Calculations on NbAu₄Zn₃ (space group P4/mmm, #123) with r2SCAN meta-GGA yield a plasma frequency of 6.71 eV, a rms Fermi velocity of 8.86 ×10⁵ m/s, a resistivity times mean free path of 10.1 ×10⁻¹⁶ Ω m², a lowest plasma frequency of 5.04 eV, a highest plasma frequency of 7.41 eV and a resistivity times mean free path along best axis of 8.33 ×10⁻¹⁶ Ω m².